Computed values

## Si7Ge (space group P-43m)
GFN1-xTB (tight binding) results
bulk modulus K: 82 GPa

## BiLi5 (space group R32)
SevenNet-l3i5 (machine-learned potential) results
bulk modulus K: 23 GPa

## GaIn3Cd2O8 (space group R-3m)
MACE-MPA-0+D3(BJ) (machine-learned potential) results
bulk modulus K: 136 GPa

## Zn6P3IBr2 (space group P31m)
PBEsol results
bulk modulus K: 31 GPa

## Ga3InN4 (space group P-43m)
PBE results
bulk modulus K: 155 GPa

## Zr3GeO8 (space group P2/m)
rigid-ion Morse (force field) results
bulk modulus K: 267 GPa

## MoSeTe (space group R3m)
SevenNet-0+D3(BJ) (machine-learned potential) results
bulk modulus K: 53 GPa

## Cs2Ga2Te3S (space group P1)
PET-OMat-S+D3(BJ) (machine-learned potential) results
bulk modulus K: 11 GPa

## CoRuGeSi (space group P21)
MACE-MPA-0 (machine-learned potential) results
bulk modulus K: 188 GPa

## In2PBr (space group Pmn21)
PBE+D3(BJ) results
bulk modulus K: 18 GPa

## Sn4Si3Ge (space group Cm)
GFN1-xTB (tight binding) results
bulk modulus K: 61 GPa

## InScN2 (space group C2/m)
PBEsol results
bulk modulus K: 195 GPa